DFT results

With LDA, we obtain for a neutral vacancy on the Ru sublattice (V(Ru)) in Ru2GaP (space group P4/mmm) (32-atom cell) (remark: doubtful: the average over energy may be far from the value at the Fermi level itself, and can even change the other way) a density of states within about 0.4 eV of the Fermi level of 0.340 states/eV per atom. With r²SCAN, we obtain for CrRh2 (space group I41/amd) (remark: doubtful) a density of states within about 0.4 eV of the Fermi level of 0.860 states/eV per atom, a spin polarisation near the Fermi level of 39.72 % and a largest spin moment on one atom of 2.676 μB. With HSE, we obtain for a neutral H interstitial (H(i)) in LaCoNi (space group P-6m2) (24-atom cell) a density of states within about 0.4 eV of the Fermi level of 0.391 states/eV per atom. With HSE, we obtain for Ag substituting for Ni (Ag(Ni)) (site 2 of 2) in MnNi6Sb (space group P-6m2) (1 in 18) (remark: not the ground state) a density of states within about 0.4 eV of the Fermi level of 0.299 states/eV per atom, a spin polarisation near the Fermi level of -21.06 %, a net spin moment of the cell of 22.16 μB and a largest spin moment on one atom of 4.095 μB. With r²SCAN+rVV10, we obtain for rutile WO2 (space group P42/mnm) a density of states within about 0.4 eV of the Fermi level of 0.277 states/eV per atom. Calculations on a neutral vacancy on the Ta sublattice (V(Ta)) in Ti4TaN4 (space group I4/m) (36-atom cell) with HSE yield a density of states within about 0.4 eV of the Fermi level of 0.287 states/eV per atom. Calculations on a neutral Ag interstitial (Ag(i)) in Au4Ag (space group I4/mmm) (25-atom cell) with r²SCAN yield a density of states within about 0.4 eV of the Fermi level of 0.246 states/eV per atom. With r²SCAN+rVV10, we obtain for Bi substituting for Mo (Bi(Mo)) (site 3 of 3) in Mo7CrN8 (space group P3m1) (1 in 14) a density of states within about 0.4 eV of the Fermi level of 0.379 states/eV per atom, a spin polarisation near the Fermi level of -16.48 %, a net spin moment of the cell of 4.091 μB and a largest spin moment on one atom of 2.116 μB. Calculations on A15 V3Au with HSE yield a density of states within about 0.4 eV of the Fermi level of 0.827 states/eV per atom. With GGA-PBEsol, we obtain for Ta2Nb9 (space group C2/m) a density of states within about 0.4 eV of the Fermi level of 1.381 states/eV per atom, a shear modulus (Hill average) of 38.04 GPa, a Young's modulus (Hill average) of 106.9 GPa, a Poisson's ratio (Hill average) of 0.405, a longitudinal speed of sound in a polycrystal of 4.802 km/s and a transverse speed of sound in a polycrystal of 1.921 km/s. With r²SCAN, we obtain for Pd substituting for Al (12-fold site) in Fe5Al8 (space group I-43m) (1 in 16) a density of states within about 0.4 eV of the Fermi level of 0.496 states/eV per atom, a spin polarisation near the Fermi level of -63.04 % and a largest spin moment on one atom of 2.459 μB. With r²SCAN, we obtain for Ti substituting for vanadium (Ti(V)) in D022 VPd3 (space group I4/mmm) (1 in 8) a density of states within about 0.4 eV of the Fermi level of 0.827 states/eV per atom, a spin polarisation near the Fermi level of 32.30 % and a largest spin moment on one atom of 1.507 μB.